## c-BN, S–vacancy defect pair (SN–VB), charge +1, spin 1/2, about Cs symmetry, nucleus: N with 3 B at 1.53 to 1.55 Å, with the most spin, mean of 2 alike
r2SCAN on HSE06 geometries results
remark: may be spin-contaminated; in a test radical the isotropic part was over 25% off the all-electron value
a_iso(¹⁴N): 58.3 MHz
dipolar hyperfine coupling T of ¹⁴N (A∥ = A_iso + 2T): 31.1 MHz

## Al1 N1, Ga–Li defect pair (GaAl–LiAl), charge 0, spin 1, about Cs symmetry, nucleus: N with 3 Al at 1.89 to 1.92 Å and 1 Li at 2.21 Å, with the most spin
r2SCAN on HSE06 geometries results
remark: in a test radical the isotropic part was over 25% off the all-electron value
a_iso(¹⁴N): 20.1 MHz
dipolar hyperfine coupling T of ¹⁴N (A∥ = A_iso + 2T): 16.4 MHz

## Ga1 N1, Cd–Zn defect pair (CdGa–ZnGa), charge 0, spin 1, about C1 symmetry, nucleus: N with 2 Ga at 1.91 to 1.93 Å, 1 Zn at 2.02 Å and 1 Cd at 2.17 Å, with the most spin
HSE06 results
a_iso(¹⁴N): 10.1 MHz
dipolar hyperfine coupling T of ¹⁴N (A∥ = A_iso + 2T): 12.7 MHz
quadrupolar coupling constant CQ for nitrogen-14: 3.85 MHz
η_EFG: 0.29
N↑ − N↓ in the atom's Voronoi cell: 0.577 electrons
local s-channel spin population (PAW-sphere projection): 0.015 electrons

## orthorhombic N2 O1 Si2 (#36), B–N defect pair (BSi–NO), charge -1, spin 1/2, about C1 symmetry, nucleus: N with 3 Si at 1.71 to 1.74 Å, 2.72 Å from the atom with the most spin
HSE06 results
a_iso(¹⁴N): 8.25 MHz
dipolar hyperfine coupling T of ¹⁴N (A∥ = A_iso + 2T): 2.04 MHz
quadrupolar coupling constant CQ for nitrogen-14: -2.13 MHz
η_EFG: 0.07
N↑ − N↓ in the atom's Voronoi cell: 0.035 electrons
local s-channel spin population (PAW-sphere projection): 0.003 electrons

## β-Si3N4 (#176), Mg–O defect pair (Mg_Si–O_i), charge -1, spin 1/2, about Cs symmetry, nucleus: N with 2 Si at 1.64 to 1.66 Å and 1 Mg at 1.92 Å, 2.75 Å from the atom with the most spin, mean of 2 alike
PBEsol on HSE06 geometries results
a_iso(¹⁴N): 0.68 MHz
dipolar hyperfine coupling T of ¹⁴N (A∥ = A_iso + 2T): 2.22 MHz
quadrupolar coupling constant CQ for nitrogen-14: 1.32 MHz
N↑ − N↓ in the atom's Voronoi cell: 0.042 electrons

## C-type Y2O3, Ca–N defect pair (CaY–NO), charge +2, spin 1, on the Y site with 6 O at a mean 2.28 Å, about C1 symmetry, nucleus: N with 1 O at 1.26 Å, 1 Ca at 2.45 Å and 2 Y at 2.67 to 2.70 Å, part of the defect and with the most spin
HSE06 results
a_iso(¹⁴N): 19.6 MHz
dipolar hyperfine coupling T of ¹⁴N (A∥ = A_iso + 2T): -18.4 MHz
quadrupolar coupling constant CQ for nitrogen-14: 2.00 MHz
η_EFG: 0.12
N↑ − N↓ in the atom's Voronoi cell: 1.318 electrons
local s-channel spin population (PAW-sphere projection): 0.030 electrons